According to rev-vdW-DF2, the band of the antisymmetric Ge-H stretch of GeH3 bonded to Ge (2 modes per cell) at the reacting site after the step Ge2H6(g) → Ge2H5* + H* (at the two atoms of one dimer (bare Si and bare Si)) on (001) face of silicon (2×1 structure, rest of the surface covered with H) (2.4 nm² surface cell) (remark: not checked against measurements; the product may have lower forms) has an IR intensity per cell with the field normal to the surface of 58 km/mol.
According to rev-vdW-DF2, the band of the bend of OH bonded to Si (2 modes per cell) at the reacting site before the step O-HfI3* + H2S → O-HfI2(SH)* + HI (earlier: HfI4 binds at O-H and loses I as HI) on (101) surface of α-cristobalite SiO2 with 4.9 Q³ silanols/nm² (1.6 nm² surface cell) (remark: not checked against measurements) has an IR intensity per cell with the field normal to the surface of 110 km/mol.
At the GGA-PBEsol level, the band of the antisymmetric N-H stretch of hydrogen-bonded NH2 bonded to Si (2 modes per cell) at the reacting site before the step N-H* + SiMe3(NMe2) → N-SiMe3* + HNMe2 on NH2/NH-terminated β-Si3N4(10-10) (4.5 NH2 nm⁻², 4.5 NH nm⁻²) (1.3 nm² surface cell) (remark: not checked against measurements; rough, from few k-points) shows an infrared band strength per cell, summed over the two in-plane axes of 65 km/mol.